Computed values

cubic MgSe(100) with a tetragonal AgLaOS(102) overlayer was studied in r²SCAN+rVV10, where its work of separation equals 1.24 J/m², its shortest distance across equals 1.97 Å and its interface dipole equals -0.18 eV.